Computed values

Q: What does HISS+SOC give for RbAu2PS4 [I222]?
A: The volume is 26.9 Å³ per atom.